Ca3SnGe2Te6 (P1); DFT (PBEsol); mean distance from Sn to its 3 nearest neighbours 3.051 Å
Rb$_{2}$SnGeSbBi (Cm, #8); DFT (PBEsol); mean distance from Sn to its 3 nearest neighbours 2.935 Å; mean distance from Ge to its 3 nearest neighbours 2.794 Å
SnPbSi$_{4}$C$_{2}$Ge$_{4}$ (Cm, #8); r2SCAN meta-GGA; mean distance from Sn to its 3 nearest neighbours 2.279 Å; mean distance from Pb to its 3 nearest neighbours 2.393 Å
ordered Sn$_{0.25}$Ge$_{0.75}$O (P1, #1); r2SCAN+rVV10; mean distance from Sn to its 3 nearest neighbours 2.159 Å
ordered Rb$_{2}$Sn$_{0.5}$Ge$_{1.5}$SbBi (Cm, #8); DFT (PBEsol); mean distance from Sn to its 3 nearest neighbours 2.933 Å; mean distance from Ge to its 3 nearest neighbours 2.785 Å